First-principles data

formula, case, theory, remark, formation energy (charge 0) [eV], formation energy (charge -2) [eV]
amorphous indium gallium oxide (In:Ga = 3:1 in atomic ratio) with interstitial oxygen, "peroxide when q = 0, with d(O–In) = 2.20, 2.24 Å for one O, d(O–Ga) = 1.89 Å and d(O–In) = 2.14 Å for the other, ε_F at the CBM, O-rich limit (½O2 reference)", HSE06, "a learned potential made the glass; not checked against measurements, and a related check on crystals missed; one site in one model", 0.71, -0.40